DFT results

With RPBE-D3//r²SCAN+rVV10, we obtain for Sn(NMe2)4 adsorbed on β-Si3N4(0001) with 6.0 OH and 6.0 NH per nm² (molecularly adsorbed at 0.67 per nm²) (remark: not checked against measurements; the surface is metastable, as it has a lower form) an adsorption energy (negative if bound) of -1.17 eV.
With rev-vdW-DF2//r²SCAN+rVV10, we obtain for WCl₆ on the (101) face of low-cristobalite SiO₂ bearing 4.9 single silanol groups per nm² (molecularly adsorbed at 0.61 per nm²) (remark: the same calculation in r2SCAN+rVV10 missed its lab check) an adsorption energy (negative if bound) of -0.43 eV.
With r²SCAN+rVV10, we obtain for WCl₆ adsorbed on the clean NiAl(110) surface (molecularly adsorbed at 1.08 per nm²) (remark: this method missed its lab check; partly dissociated, with a bond stretched by over 18%; at best metastable, as a reacted form is lower in r2SCAN+rVV10) an adsorption energy (negative if bound) of -2.57 eV.
Calculations on Al(C2H5)2(EtCp) adsorbed on Al/Ir-terminated IrAl(110) with optB88-vdW//rev-vdW-DF2 (remark: the same calculation in rev-vdW-DF2 missed its lab check) yield an adsorption energy (negative if bound) of -3.07 eV and a formation energy (against Al(s), CH4(g) and H2(g)) of 6.43 eV.
With HSE06-D3//r²SCAN+rVV10, we obtain for acetylacetone (enol) adsorbed on bare α-Al2O3(0001) (molecularly adsorbed at 0.73 per nm²) (remark: at best metastable, as a reacted form is lower in r2SCAN+rVV10) an adsorption energy (negative if bound) of -2.15 eV.
Calculations on HfCp2Me2 adsorbed on Si0.5Ge0.5(100)-(2×1), with one H on each dimer atom (molecularly adsorbed at 0.82 per nm²) with r²SCAN+rVV10 (remark: not checked against measurements; one random arrangement of the alloy) yield an adsorption energy (negative if bound) of -0.56 eV.
With r²SCAN+rVV10, we obtain for H₂O on clean β-Ga₂O₃(010) (molecularly adsorbed at 0.73 per nm²) (remark: the surface is metastable, as it has a lower form) an adsorption energy (negative if bound) of -1.75 eV.
With RPBE//rev-vdW-DF2, we obtain for Al(C₂H₅)₂I adsorbate on Al-terminated γ-TiAl (110) (remark: the same calculation in rev-vdW-DF2 missed its lab check; some starts fell apart, so it may be short-lived) an adsorption energy (negative if bound) of -0.35 eV and a formation energy (against Al(s), CH4(g), HI(g) and H2(g)) of 1.88 eV.
Calculations on HfCp(NMe2)3 adsorbed on a free sheet of graphene (coverage 0.77 per nm², intact) with rev-vdW-DF2//r²SCAN+rVV10 (remark: not checked against measurements) yield an adsorption energy (negative if bound) of -0.64 eV.
With ωB97M-V//r²SCAN+rVV10, we obtain for tBuCOOH adsorbed on 4H-SiC(0001), with one OH on each top Si atom (molecularly adsorbed at 1.02 per nm²) (remark: not checked against measurements; an idealized termination) an adsorption energy (negative if bound) of -0.74 eV.
With optB88-vdW//rev-vdW-DF2, we obtain for c-C5H6/NiSi(111) (Ni/Si-terminated) (remark: the same calculation in rev-vdW-DF2 missed its lab check) an adsorption energy (negative if bound) of -1.89 eV and a formation energy (against CH4(g) and H2(g)) of 4.08 eV.
Calculations on MoO2Cl2 adsorbed on fluorinated monoclinic HfO2(-111), with 18.3 F per nm² (coverage 0.76 per nm², intact) with ωB97M-V//r²SCAN+rVV10 (remark: not checked against measurements; the surface is metastable, as it has a lower form; a bond of the surface opens) yield an adsorption energy (negative if bound) of -1.05 eV.
Calculations on Si2Cl6 adsorbed on Si(100)-(2×1), with one H on each dimer atom (coverage 0.85 per nm², intact) with RPBE-D3//r²SCAN+rVV10 (remark: not checked against measurements) yield an adsorption energy (negative if bound) of -0.43 eV.
Calculations on CoCp(CO)2 adsorbed on bare rutile SnO2(110) (molecularly adsorbed at 0.78 per nm²) with RPBE-D3//r²SCAN+rVV10 (remark: not checked against measurements; depends on the slab's thickness) yield an adsorption energy (negative if bound) of -1.17 eV.
With optB88-vdW//rev-vdW-DF2, we obtain for Mo(111) with adsorbed BH₂OC(CH₃)(CHC(CH₃)(O)) (remark: the same calculation in rev-vdW-DF2 missed its lab check) an adsorption energy (negative if bound) of -2.85 eV and a formation energy (against BH3(g), H2O(g), CH4(g) and H2(g)) of 0.62 eV.
Calculations on adsorbed CH₃NH₂ on Hf/N-terminated HfN(100) with rev-vdW-DF2 (remark: this method missed its lab check; the program warned about an electronic state) yield an adsorption energy (negative if bound) of -1.21 eV and a formation energy (against CH4(g), NH3(g) and H2(g)) of -0.17 eV.
With rev-vdW-DF2//r²SCAN+rVV10, we obtain for AlCl₃ on bare wurtzite-structured ZnO(10-10) (molecularly adsorbed at 0.75 per nm²) (remark: not checked against measurements; counts from the monomer, though the vapour can be largely dimers) an adsorption energy (negative if bound) of -3.31 eV.
With r²SCAN+rVV10, we obtain for TiBr₄/C54-TiSi₂(001), clean surface (molecularly adsorbed at 0.64 per nm²) (remark: not checked against measurements; partly dissociated, with a bond stretched by over 18%; the thin slab distorts; the surface is metastable, as it has a lower form) an adsorption energy (negative if bound) of -4.80 eV.
With r²SCAN+rVV10, we obtain for hexafluoroacetylacetone (enol) adsorbed on bare β-Mo2N(001) (molecularly adsorbed at 0.69 per nm²) (remark: this method missed its lab check; the surface is metastable, as it has a lower form) an adsorption energy (negative if bound) of -4.15 eV.
Calculations on GaMe3 adsorbed on bare bixbyite In2O3(111) (molecularly adsorbed at 0.56 per nm²) with RPBE-D3//r²SCAN+rVV10 (remark: not checked against measurements; at best metastable, as a reacted form is lower in r2SCAN+rVV10) yield an adsorption energy (negative if bound) of -0.98 eV.
With r²SCAN+rVV10//rev-vdW-DF2, we obtain for Ir(111) with adsorbed CO₂ (remark: the same calculation in rev-vdW-DF2 missed its lab check) an adsorption energy (negative if bound) of -0.26 eV and a formation energy (against H2O(g), CH4(g) and H2(g)) of 2.06 eV.
With r²SCAN+rVV10//rev-vdW-DF2, we obtain for adsorbed H₂ on Co/Si-terminated CoSi(100) (remark: the same calculation in rev-vdW-DF2 missed its lab check; the slab's lower magnetic state isn't used) an adsorption energy (negative if bound) of -0.83 eV.
With r²SCAN+rVV10//rev-vdW-DF2, we obtain for Al(N(CH3)2)2(Me-amd) adsorbed on Al-terminated RuAl(100) (Me-amd: N,N'-dimethylacetamidinate) (remark: the same calculation in rev-vdW-DF2 missed its lab check) an adsorption energy (negative if bound) of -3.02 eV and a formation energy (against Al(s), CH4(g), NH3(g) and H2(g)) of 4.75 eV.
With optB88-vdW//rev-vdW-DF2, we obtain for AlCl₃ on copper-covered, Al-terminated θ-CuAl₂(001) (Cu coverage 21.9 nm⁻²) (lateral cell area: 1.46 nm²) (remark: the same calculation in rev-vdW-DF2 missed its lab check on clean surfaces; the surface itself rearranges; the layer rearranges into a lower form than its reference; an adsorbed state may be short-lived; the layer has a lower arrangement that the search missed; the layer is metastable) an adsorption energy (negative if bound) of -2.55 eV and a change in adsorption energy from the clean surface (positive if weaker) of -0.62 eV.